When Cs single atom + V_S(top) + V_S(bottom), same column, in free-standing 1H-TaS2 monolayer (where it lands) is calculated with rev-vdW-DF2, the Bader charge of Cs is 0.87 e, the μ_Cs (Hirshfeld) is 0.00 μB, the M_tot is 0 μB and the r_min(Cs–Ta) is 4.13 angstrom.
We ran r2SCAN on Cs_i in amorphous InGaZnO4 (charge +1, mean over cells) (remark: a learned potential made the glass) and found that its Bader net charge q_B of Cs at the top of the migration barrier is 0.80 e, its net spin moment at the transition state of migration is 0 μB, its minimum Cs–neighbour separation at the saddle point of the migration path is 2.62 angstrom and its transition-state strain energy of the glass matrix for migration is 4.47 eV.
When isolated Cs atom on a suspended pristine GaS monolayer (where it lands) is calculated with r²SCAN+rVV10, the Bader charge of Cs is 0.90 e and the r_min(Cs–S) is 3.43 angstrom.
When Cs adatom on free-standing graphene with a tetravacancy (one C and its three nearest neighbours removed) (where it lands) is calculated with r²SCAN+rVV10, the Bader charge of Cs is 0.88 e, the μ_Cs (Hirshfeld) is 0.00 μB, the M_tot is 0 μB and the r_min(Cs–C) is 3.32 angstrom.
When single Cs atom on suspended single-layer 1H-MoS2 with one V_S in the top face (where it lands from above) is calculated with r²SCAN+rVV10, the Bader charge of Cs is 0.88 e, the μ_Cs (Hirshfeld) is 0.01 μB, the M_tot is 1 μB, the r_min(Cs–S) is 3.67 angstrom and the r_min(Cs–Mo) is 4.07 angstrom.